{"formula": "ordered Sc₀.₂₅In₀.₂₅Al₀.₅N", "sg": "C2/m", "xc": "PBEsol", "lowest optical phonon frequency at Γ (imaginary shown as negative) [cm^-1]": 163.8}
{"formula": "Al₅Ag", "sg": "P3m1", "case": "Al-site In (In_Al) (site 6 of 10), 1 in 40", "xc": "vdW-DF2", "DOS near E_F (about ±0.4 eV) [states/eV per atom]": 0.372}
{"formula": "(110)-oriented Fe₅Ta₄Sc surface", "sg": "P4/mmm", "case": "6.4 Å film", "xc": "HISS", "DOS near E_F (about ±0.2 eV) [states/eV per atom]": 0.323, "spin polarization near E_F [%]": 27.35, "largest local magnetic moment (spin contribution) [Bohr magnetons]": 2.630}
{"formula": "BiLaO₂I₂", "sg": "P4mm", "xc": "SevenNet-l3i5+D3(BJ) (machine-learned potential)", "cell volume per atom [Å³/atom]": 25.7}